Computed values

KLiTlTaSe4 (I222)
functional: rev-vdW-DF2
theoretical energy gap: 1.95 eV

W3Mo (P4/nmm), on the lattice of Ta3Mo
functional: r²SCAN+SOC
theoretical energy gap: 0.00 eV

Ga3Al3TeSe2S3 (P31m)
functional: M06-SX
theoretical energy gap: 2.15 eV

YZnSn2 (P4/nmm), -1% biaxial strain in the (001) plane
functional: r²SCAN+SOC
theoretical energy gap: 0.00 eV

Ta2Ru2NiCo3 (C2/m)
functional: r²SCAN+SOC
theoretical energy gap: 0.00 eV

AlInGaBSb3As (Pm)
functional: PBEsol
theoretical energy gap: 0.00 eV

InAlS2 (P-1)
functional: HSE06
theoretical energy gap: 0.85 eV

GeNb2SiSb2 (P-4m2)
functional: mBEEF
theoretical energy gap: 0.00 eV

Mg3HgTe4 (P-43m), +3% uniaxial strain along [001], other dimensions held
functional: HSE06
theoretical energy gap: 1.85 eV

GeSiO4 (Cmmm), at 6 GPa
functional: PBEsol
theoretical energy gap: 3.18 eV

Ti2Te (P6_3/mmc)
functional: SOGGA
theoretical energy gap: 0.00 eV

LaScIn (P4/nmm)
functional: AM05
theoretical energy gap: 0.00 eV

NaHgBiF6 (P3)
functional: DD-RSH-CAM
theoretical energy gap: 6.98 eV

BaAl2Si2 (P-3m1)
functional: HSE06
theoretical energy gap: 0.00 eV

YScAl2N4 (C2/m), +2.4% biaxial strain in the (010) plane, other dimensions held
functional: PBEsol
theoretical energy gap: 0.77 eV

Na2CsNbO4 (I-42m), -3% biaxial strain in the (001) plane, other dimensions held
functional: HISS
theoretical energy gap: 6.39 eV